r2SCAN+U predicts that triclinic FeV2O6 (P-1) has a volume of 11.2 Å³ per atom.